Computed values

Compound & Space group & Theory & Result & expt. \\
\hline
Rh1 S1 Sb1 & P2$_{1}$3 & r2SCAN+rVV10 & crystallographic density D$_{x}$ 7.71 g/cc; signed distance to the hull of all other phases (positive above) -135 meV atom⁻¹; cohesion energy 4.59 eV atom⁻¹ & density 7.79 g/cm³ (pyrite type, 298 K, ordered, X-ray density) \\
Ir3 Ni1 & I4/mmm & r2SCAN meta-GGA & crystallographic density D$_{x}$ 19.65 g/cc; signed distance to the hull of all other phases (positive above) 17 meV atom⁻¹; cohesion energy 6.47 eV atom⁻¹; total density of states (TDOS) at E$_{F}$ 0.99 per eV per atom & - \\
Mg2 Y3 Zn9 & Immm & r2SCAN+rVV10 & crystallographic density D$_{x}$ 5.88 g/cc; signed distance to the hull of all other phases (positive above) 4 meV atom⁻¹; cohesion energy 2.63 eV atom⁻¹; total density of states (TDOS) at E$_{F}$ 0.44 per eV per atom & - \\
As7 Pd12 Pr2 & P$\bar{3}$ & r2SCAN meta-GGA & crystallographic density D$_{x}$ 9.57 g/cc; signed distance to the hull of all other phases (positive above) -6 meV atom⁻¹; total density of states (TDOS) at E$_{F}$ 0.46 per eV per atom & - \\